First-principles data

gaseous (SiCl3)2O, name: hexachlorodisiloxane by ωB97X-D3(BJ) => Si-Cl bond length 2.017 Å, Si-O bond length 1.618 Å